GeBi₂Te₄ in R-3m, rhombohedral
functional: hybrid DFT (HSE06)
calculated minimum direct band gap: 1.019 eV
experiment: band gap 0.2 eV (0 K)

(001)-oriented Ge surface, H-passivated thin film, t = 8.5 Å
functional: DFT-PBE
calculated minimum direct band gap: 1.061 eV